LC-ωPBE-D3(BJ)/SMD//B3LYP-D4 run on aqueous reaction Si(NHSiH3)2F-NHSiH3 + HF + H3PO4 (Si–N cleavage, silicon nitride cluster model), associative mechanism, not the lowest pathway located, 3 additional explicit waters, preformed etchant complex at 1 mol/L (remark: this method missed its lab check; ωB97M-V's Si-N barriers are far below those from measured etch rates) finished: Gibbs energy barrier at 25 °C (largest rise from the reactants or any minimum reached first) = 44.1 kJ/mol
transition-state theory on PBEsol with r2SCAN+rVV10's prefactor run on a single Zr adatom at an A step (with a square microfacet) of Al(111) (remark: the same calculation in r2SCAN+rVV10 missed its lab check on barriers; the adatom is metastable, as it's lower once it enters or rearranges the surface; only a scale, as the barrier is under 3 kT) finished: rate per path of hopping on the terrace (400 °C) = 1.5e+11 s⁻¹
GGA-PBEsol run on amorphous SiO2 with 4.1 OH per nm², band of the O-H stretch of hydrogen-bonded OH bonded to Si (the 2nd highest in wavenumber of 3 such; one mode per cell) at the reacting site after the step O-H* + SiMe3(OEt) → O-SiMe2(OEt)* + CH4, 1.5 nm² cell (remark: such values missed their lab check in r2SCAN+rVV10; one small patch, and a learned potential made the glass; the product may have lower forms) finished: harmonic wavenumber = 3047 cm-1
r²SCAN run on NbC (Fm-3m), interstitial N, another low site, N takes a site of C and pushes that atom out, N next to 6 Nb and 1 C, host C displaced off the lattice sites, 0.21 Å from the nearest ideal C site (remark: not checked against measurements) finished: relative energy (above r2SCAN's most stable site, which has N next to 1 C; without zero-point energy) = 0.07 eV
HSE06-D3(BJ)//r2SCAN+rVV10 run on clean GaN(10-10) surface, etch step CF3I(g) → CF3 (on 1 Ga) + I (on 1 Ga), where the CF3 is held only through its F, with no bond from its C to the surface (CF3I breaking its C-I bond), supercell cross-section 0.99 nm² finished: calculated gap of the thin slab with its surface states (before the step) = 2.82 eV, highest occupied level of the slab (before the step, relative to vacuum) = -6.30 eV, lowest unoccupied level of the slab (before the step, relative to vacuum) = -3.49 eV, calculated gap of the thin slab with its surface states (at the transition state) = 1.58 eV
r2SCAN+rVV10 run on 3-atom Zn nucleus on a Cu(111) substrate, unreacted with the surface (remark: this method missed its lab check; the heaped form may be barely stable, or a saddle) finished: energy of the heaped or upright form less the flat-lying form = 1.22 eV
harmonic transition-state theory on optB88-vdW//rev-vdW-DF2 run on surface step SiH2OCH(CH3)2* → CH3CH(CH3)O* + SiH2* on silicon/titanium-terminated C54-TiSi2(131), cell axes a < b < c (remark: the same calculation in rev-vdW-DF2 missed its lab check on barriers) finished: log10 of the forward rate constant in s⁻¹ (200 °C) = 10.7, log10 of the forward rate constant in s⁻¹ (300 °C) = 11.1, log10 of the forward rate constant in s⁻¹ (400 °C) = 11.4, log10 of the backward rate constant in s⁻¹ (300 °C, per site at unit coverages) = 7.5
r2SCAN-D4//ωB97X-D3(BJ) run on bimolecular oxidative-addition reaction between Rh(CH2CHCH2)(CO)(g) and HF(g) producing RhH(CH2CHCH2)F(CO)(g) (remark: the same calculation in ωB97M-V missed its lab check on transition metals' reaction enthalpies) finished: reaction enthalpy at 298 K = -42.6 kJ/mol